First-principles data

InSiS3 (P-31m) / r²SCAN+D3(BJ) / hole conductivity effective mass (directional harmonic mean): 1.656 m_e / highest zone-center phonon frequency of the computed cell: 591.5 cm-1
ordered ZrNbSn₀.₅Ge₀.₅ (Cmcm, no. 63) / HLE17 / DOS within ~0.4 eV of E_F: 0.645 states/eV per atom
Sn₂NbTe₆ (C2/m, no. 12) / optPBE-vdW / formation energy from the elements: -0.19 eV per atom
HfZrPtSe₃STe₂ (Cm, no. 8) / r²SCAN+D3(BJ) / calculated VBM–CBM gap: 0.33 eV
Cs₂CaBr₂I₂ (I4/mmm, no. 139) / PET-OMat-S (machine-learned potential) / elastic constant C44: 2.86 GPa / highest zone-center phonon frequency of the computed cell: 182.8 cm-1 / ν (Hill average): 0.296 / polycrystalline longitudinal elastic wave velocity v_l: 2.316 km/s / transverse sound velocity v_t of the polycrystalline aggregate: 1.247 km/s / θ_D from the mean sound velocity: 115.2 K
Pd₂In (P1̄, no. 2) / r²SCAN+SOC / DOS within ~0.4 eV of E_F: 0.311 states/eV per atom
LaOsSi3 (I4mm) / revTPSS / volume: 17.9 A^3/atom
Ag₂CuSbTe₄ (I4̄2m, no. 121), +1% uniaxial strain along [100] / PBEsol (remark: without LO-TO splitting) / top zone-centre optical mode: 178 cm-1
Ga2AlB2N5 (Imm2), at 2 GPa / r²SCAN+rVV10 (remark: without LO-TO splitting) / top zone-centre optical mode: 1019 cm-1
MgS₂ (Pnnm, no. 58) / LDA / calculated minimum vertical band gap: 1.760 eV
BaInSnH (P3m1, no. 156) / HSE06 / volume: 26.7 A^3/atom
AlNiF₆ (R3̄, no. 148) / HSE06 / formation energy from the elements: -2.81 eV per atom